Calculated properties

* polar orthorhombic (Pca21) ZrO2, (101) film at -1% biaxial strain, uniform polarization reversal with oxygen crossing the cation planes, through Pbcm: r²SCAN+rVV10 (remark: not checked against measurements) barrier height for polarization switching 121.2 meV per formula unit, spontaneous polarisation along c, taken as half the switched charge 65.2 μC/cm2, Ps along the film normal 47.4 μC/cm2
* diamond (carbon), point defect Cᵢ, spin magnetic moments of 0 and 1 μB in charge states 0 and -1, respectively: HISS (remark: the spin is unsure; may be a broken-symmetry spin state; such values missed their lab check) vertical emission energy for recombination of a conduction band electron with the defect in charge state 0 1.16 eV, vertical optical ionization energy, electron to the conduction band, initial charge state -1 1.28 eV, vertical PL energy, valence band hole captured by the defect at q = -1 4.74 eV, optical ionization energy (vertical) for hole detrapping from charge 0 4.86 eV
* Si₀.₅Ge₀.₅(100), OH-terminated Si and H-terminated Ge in each dimer, on alternate sides of the row, etch step (*GeH)(*Si)2Si(OH) + HF(g) → (*Si)2SiF(OH) + *GeH2 (HF breaking the Si-Ge dimer bond), r(Si–O) 1.66 Å, r(Si–Si) 2.35 and 2.37 Å, r(Si–Ge) 2.47 Å in the initial state, 1.22 nm² cell: ωB97M-V//r²SCAN+rVV10 (remark: r2SCAN+rVV10 missed its lab check on barriers; one random arrangement of the alloy) activation energy Ea, referenced to the adsorbed state 1.72 eV, relative energy of the transition state, with the separated reactants as zero 1.07 eV, activation energy of the reverse reaction 2.68 eV
* F-43m AlSb with [Te_Sb] = 1.1×10²¹ cm⁻³ (6.25% of Sb sites), neutral dopant repeated periodically, cell clamped at the dopant-free r2SCAN+rVV10 lattice, SO coupling ignored: LAK on r²SCAN geometries (remark: not checked against measurements) Fermi energy referenced to the CBM (RBA, dopant-free host, same electron density) 0.259 eV, rigid-band DOS at EF of the host at the same n-type carrier concentration 7.8e+21 per eV per cm³
* Ru interstitial in a-Ge₂As₃Se₅, q = 0 e, averaged over the simulation cells: r2SCAN (remark: a learned potential made the glass) Ru Bader charge, transition-state configuration of migration 0.02 e, M_tot at the migration TS 0.0 μ_B, d_min(Ru–X), X = any atom, migration saddle point 2.37 angstrom, host strain energy at the saddle point of the hop 1.90 eV
* interstitial H near the HfO₂/In-terminated InP(001) interface, 4.3 Å into the amorphous HfO2 from interface 1, the upper cation-terminated (001) face of InP against HfO2, bonded to 1 O at charge +1, bonded to 3 Hf at charge -1: r2SCAN (remark: one site in one model; one charge is only metastable; includes a wider rearrangement of the stack; its depth differs with its charge; the same calculation in HSE06 missed its lab check) (+1/-1) charge transition level above the VBM of InP 1.71 eV
* a Ga dangling bond (backed by two As and one O) with Mg in place of the Ga near the interface of Al2O3 on cation-terminated In0.5Ga0.5As(001), 0.4 Å into the In0.5Ga0.5As from interface 1, the upper cation-terminated (001) face of In0.5Ga0.5As against Al2O3: HSE06 (remark: one site in one model) total spin moment in charge state 0 0.00 μ_B, minimum bond length at the Mg atom (Mg–O bond), charge state 0 1.888 angstrom, IAO atomic charge of Mg for the defect in charge state 0 1.50 e
* As_Si substitution at a Si dangling-bond site with two N and one O neighbours, near the Si₄O₅N₂/Si(001) interface, 4.1 Å into the a-Si₄O₅N₂ from interface 1: HSE06 (remark: one site in one model; shallow levels aren't counted) Fermi-level-independent charge state within the band gap of Si 0.00 e
* dimolybdenum carbide (Mo₂C) [Pbcn], vacancy-mediated migration of Au, on the Mo site, paired with a V_Mo, axes a < c < b, rich limits from the pure elements or spontaneous vacancy formation, competing phases ignored: RPBE on r²SCAN geometries (remark: the same calculation in r2SCAN missed its lab check; diffusion in real samples may be far faster) activation energy of diffusion with equilibrium vacancies, Mo-rich 4.79 eV, activation energy of diffusion with equilibrium vacancies, C-rich 4.52 eV
* organosilicate glass (SiCOH) with one methyl group to each Si (modelled as Si22C22O33H66), reaction Si-CH3 + CH3OH → Si-OCH3 + CH4 of one molecule with one Si-CH3 bond, at the bond with the lowest transition state found: r²SCAN on r²SCAN+rVV10 geometries (remark: barely checked against measurements; the glass is a bond-switching model; probably about 0.2 eV too low, to judge by coupled cluster on molecules) barrier height from the molecule's lowest-energy configuration adjacent to the bond 1.82 eV
* InSb (F-43m) with Ge replacing 3.12% of the Sb atoms (4.5×10²⁰ cm⁻³), neutral dopants in a periodic supercell, undoped r2SCAN+rVV10 lattice parameters: r2SCAN (remark: not checked against measurements) mean normal strain (εxx + εyy + εzz)/3 on freeing the cell -0.219 %, solute lattice expansion coefficient (linear strain per solute number density) -4.86 Å3, calculated lattice-strain component of ΔEg upon doping 0.040 eV
* monoclinic hafnia [P2₁/c], Nb_Hf–Nᵢ pair, charge -1, spin 1/2, about C1 symmetry, nucleus: Hf with 7 O at 2.03 to 2.86 Å and 1 N at 2.18 Å, 3.53 Å from the atom with the most spin: r²SCAN on HSE06 geometries (remark: this charge is never the stable one) atomic spin population (Voronoi partitioning) 0.010 electrons
* pristine NiAl(110), ordered monolayer of the amine C6H7N (R-NH2 → RNH2*, R = phenyl), 3.46 molecules/nm², 2 per cell: r²SCAN+rVV10 on rev-vdW-DF2 geometries (remark: not checked against measurements) ΔE_rxn per molecule (vs uncoated surface + gas, negative if favourable) -1.04 eV, work function Φ of the uncoated substrate 4.88 eV
* Hf interstitial in a-TiB₂, geometry-optimized from the largest cavities, site average: r2SCAN (remark: a learned potential made the glass) atoms-in-molecules (AIM) charge on Hf at the saddle of the easiest diffusion jump 1.42 e, Bader volume of Hf at the saddle point of the lowest-barrier hop 13.6 Å3, magnetic moment of Hf at the saddle point of the jump with the lowest migration barrier 0 μ_B, nearest-neighbour distance of Hf at the saddle point of the lowest-barrier hop 2.24 angstrom
* wurtzite aluminum nitride [P6₃mc], point defect Asᵢ, RTA solution at 300 K, charge-neutral centers with 1 unpaired electron, N_def = 1×10^20 cm^-3: HSE06 (partly with r²SCAN force constants) + T-matrix and Boltzmann transport (remark: the same calculation in r2SCAN missed its lab check; leaves out scattering by the defect's spin or reorientation) frequency at which the cumulative κL reaches 50% of its total 4.2 THz, phonon mean free path Λ corresponding to a normalized cumulative thermal conductivity of 50% 110 nm
* ordered In₀.₇₅Al₀.₂₅As [P4̄3m], point defect Nb_In, chemically ordered alloy, elemental reservoirs (Δμi = 0 for all species): HSE06 (remark: a hybrid suits this metal reservoir poorly; not checked against measurements) energy of defect formation with the Fermi level at the gap centre 1.28 eV, favored charge state for the Fermi level at the gap center 1 e, formation energy at the VBM for charge state +2 0.73 eV, formation energy at the VBM for charge state +1 0.76 eV, formation energy at the VBM for charge state 0 1.29 eV
* cluster of 5 Sb atoms on a MoSe₂ monolayer, minimum-energy surface-parallel geometry: r²SCAN+rVV10 shortest Sb-Sb bond length in the cluster 2.67 angstrom, shortest interatomic distance to Se in the surface 3.57 angstrom, net Bader charge of the cluster 0.12 e, Hirshfeld net spin population N↑ − N↓ of the cluster 0.9 μ_B, E_adh (vs. isolated cluster at its as-adsorbed geometry, positive if bound) 0.96 eV
* gaseous SiFCl3, name: trichlorofluorosilane: binary-encounter-Bethe (BEB) theory on G0W0 levels//ωB97X-D3(BJ) (remark: not checked against measurements) ⟨σ_ion v⟩ for Maxwellian electrons at kT_e = 2 eV 1.3e-16 m³/s, ⟨σ_ion v⟩ for Maxwellian electrons at kT_e = 3 eV 1.5e-15 m³/s, ⟨σ_ion v⟩ for Maxwellian electrons at kT_e = 5 eV 1.3e-14 m³/s, ⟨σ_ion v⟩ for Maxwellian electrons at kT_e = 10 eV 7.8e-14 m³/s
* Hf–O scission reaction between H₃PO₄ and a water-solvated hafnium silicate cluster (Hf(OH)₃-OSi(OH)₃), microsolvated by 3 extra waters, 1 mol/L etchant, metal binds the entering ligand first: LC-ωPBE-D3(BJ)/SMD//B3LYP-D4 (remark: this method missed its lab check; the change with temperature is unreliable; the metal has fewer neighbors than in many solids, so may react far more easily than its film; the metal may hold too few waters; ωB97M-V's barriers on metals are below measured ones; forms with a further bridge, which can be much lower, were left out) log10 k (Eyring, per bond, k in s⁻¹, 80 °C, 1 M etchant) 4.3
* adsorbate-free GaAs(110) at an in-plane lattice strain of +3.0%, reaction Ga(CH3)3(g) → Ga(CH3)2* + CH3* (dissociative adsorption; Ga(CH3)2 goes to the As atom and CH3 to the Ga atom) at two bonded surface atoms (bare Ga and bare As), lateral cell area of 1.44 nm²: r²SCAN+rVV10 ZPE contribution to the adsorption energy of the precursor state before reaction 0.03 eV, zero-point correction to ΔE_rxn, from the separated reactants to the product 0.05 eV
* hafnium silicate (HfSiO₄) [I4₁/amd], Ti_Hf–V_O pair, charge -1, spin 1/2, about Cs symmetry, nucleus: Hf with 7 O at 2.09 to 2.27 Å, 3.63 Å from the atom with the most spin: r²SCAN on HSE06 geometries atomic spin population (Voronoi partitioning) -0.001 electrons
* bare TiO₂ anatase (101), reaction Ti* + ZrCl4(g) → [1 Zr in Ti's place]* + TiCl4(g) at a top Ti atom (originally bonded to 5 O), A = 1.55 nm² per surface cell: RPBE//r²SCAN+rVV10 (remark: not checked against measurements) ΔE of the conversion reaction 0.35 eV
* amorphous In-Zn oxide (In:Zn = 5:1), In atom (bonded to 5 O; 3.19 Å from the defect) (the higher in coupling of 2 such) at interstitial H (charge +1; as a hydroxyl; nearest metals In at 2.5 Å, In at 2.6 Å, In at 2.7 Å, In at 2.8 Å and In at 3.2 Å): r2SCAN (remark: such values missed their lab check, which had only other elements; a learned potential made the glass) ¹¹⁵In nuclear quadrupole coupling constant (C_Q) 297 MHz, quadrupolar asymmetry 0.85
* fcc gold, Au-vacancy-assisted migration of Au-site Mg, path: the lowest for long-range travel: PBEsol diffusion barrier 0.63 eV